Simulation summary

At the WC level, a V_Cu⁰ center (next to 8 Al and 2 Cu) in RhCu₃Al₈ [No. 5] (36-atom simulation cell, with respect to the elemental phases) (remark: doubtful: it includes the strain energy of another functional's geometry) shows a defect formation enthalpy ΔHf of 1.25 eV. According to GGA-PBEsol, a V_O⁰ center in ScAlO₃ [No. 161] (70-atom simulation cell, with respect to the elemental phases) has a defect formation enthalpy ΔHf of 6.61 eV. According to GGA-PBE, a neutral Ti-on-Mo antisite in TiNbMo2 [C2/m] (32-atom cell, from the pure elements) has a defect formation enthalpy ΔHf of 0.09 eV. According to r2SCAN+rVV10, a V_O⁰ center (site 1 of 2) in Rh2O3(II)-type In₂O₃ (supercell of 40 atoms, under oxygen-rich conditions) has a defect formation enthalpy ΔHf of 4.38 eV. According to PET-OMAD-S (machine-learned potential), a S_Se⁰ center (site 3 of 3) in ordered TaSe₁.₅S₀.₅ [No. 156] (24-atom simulation cell, with respect to the elemental phases) (remark: doubtful: it includes the strain energy of another functional's geometry) has a defect formation enthalpy ΔHf of -0.45 eV. At the LDA level, a Niᵢ⁰ center in Ti₂RuNiSi₂ [No. 166] (24-atom simulation cell, with respect to the elemental phases) shows a defect formation enthalpy ΔHf of -0.63 eV. According to r²SCAN, a V_Sc⁰ center (6-fold site) in Sc₂GaAlO₆ [No. 8] (30-atom simulation cell, with respect to the elemental phases) has a defect formation enthalpy ΔHf of 12.20 eV. At the LDA level, a Liᵢ⁰ center in Li₂HfWO₆ [No. 146] (40-atom simulation cell, with respect to the elemental phases) (remark: doubtful: it includes the strain energy of another functional's geometry) shows a defect formation enthalpy ΔHf of -1.27 eV. According to optB88-vdW, a Nbᵢ⁰ center in NbSnS₃Se [No. 156] (24-atom simulation cell, with respect to the elemental phases) (remark: doubtful: it includes the strain energy of another functional's geometry) has a defect formation enthalpy ΔHf of -0.01 eV. At the PBE+D3(BJ) level, a V_S⁰ center (site 2 of 2) in NbS₂Cl₂ [No. 12] (30-atom simulation cell, with respect to the elemental phases) shows a defect formation enthalpy ΔHf of 0.85 eV. At the r²SCAN level, a V_Se⁰ center (5-fold site) in K₂Se₃ [No. 9] (supercell of 30 atoms, under potassium-rich conditions) shows a defect formation enthalpy ΔHf of -0.67 eV. At the rev-vdW-DF2 level, a V_Sb⁰ center (site 3 of 4) in Sb₄SSe₃Te₂ [No. 1] (30-atom simulation cell, with respect to the elemental phases) shows a defect formation enthalpy ΔHf of 1.87 eV.